| crystal | symmetry | system | theory | calculated bandgap energy [eV] |
|---|---|---|---|---|
| Ba$_3$Ti$_2$O$_7$ | Fmm2 | -1.5% uniaxial strain along [010] | hybrid DFT (HSE06) | 3.94 |
| D022 VPd3 | I4/mmm | +2% biaxial strain in the (001) plane, other dimensions held | hybrid DFT (HSE06) | 0.00 |
| BaCaIr2Ge6 | Amm2 | at 12 GPa | hybrid DFT (HSE06) | 0.00 |
| monoclinic HfS6TiZr | Cm | - | rVV10 | 0.41 |